Simulation summary

We ran DFT-PBEsol on anatase TiO2 ((100) film at 0% biaxial strain, space group I41/amd) (remark: not checked against measurements) and found that its deformation energy vs. the unstressed lattice is 0.0 meV per formula unit and its average in-plane normal stress (positive in tension) is 0.0 GPa.
When a Lu antisite on the Al site in cubic Al3Lu (Pm-3m) is calculated with PBEsol + dilute-defect thermodynamics (remark: not checked against measurements), the E_f,eff (low T, stoichiometric composition) is 2.12 eV.
We ran r2SCAN+rVV10 on a surface Cu atom (bonded to H and 9 Cu, and to Si of the adsorbate; 0.1 Å above the adsorbate-free surface's top heavy atom) beside reacted SiHCl3 (split into Cl2HSi (on Cu) and Cl (on Cu)) on bare Cu(111) slab (coverage 1.14 per nm²) (remark: other products may be lower) and found that its copper–hydrogen bond length is 1.71 Å, its Cu-Cu bond length (min) is 2.46 Å, its upper end of the Cu–Cu bond-length range is 2.58 Å and its surface–adsorbate Cu–Si bond length is 2.36 Å.
We ran rev-vdW-DF2 on the surface reaction CH2CH_ads → CH2_ads + CH_ads on Mo5Si3(110), Si termination (remark: not checked against measurements) and found that its energy of reaction with all species adsorbed separately is -0.05 eV.